Simulation summary

When the palladium copper arsenide Pd2CuAs (space group Fm-3m) is calculated with DFT-PBEsol, the atomic volume is 14 Å³/atom. We ran DFT-r2SCAN on CsAlC2S6 (space group R-3) and found that its unit-cell edge length a is 5.786 Å, its cell length c is 25.38 Å, its density is 2.548 g/cm^3 and its mean nearest-neighbor separation is 1.966 Å.